Mo replacing Co at the coincident-site interface formed by Si-terminated CoSi2(111) and β-Si3N4(0001), one solute atom per 0.49 nm², matched at 4:1 surface cells, rotated by 0°, Si3N4 strained by -1.2% and -1.2% by r2SCAN (remark: not checked against measurements; an idealized interface, with no sites tried inside the Si3N4; depends on the coverage, as the cell is narrow) -> segregation energy from its most stable form, off the lattice sites beside an empty Co site, in bulk CoSi2 (negative if bound) (most stable site) -1.30 eV